Calculated properties

UGa2O6 (P-31m, no. 162), temperature: 300, grain: 20, mass of: Ga, mass: 52.0
functional: Boltzmann equation in r2SCAN+U, with Ga's mass set to 52
orientation-averaged lattice thermal conductivity κ_lat with boundary scattering in 20 nm grains and a modified mass for one element (r²SCAN+U, BTE, T = 300 K): 5.16 W/mK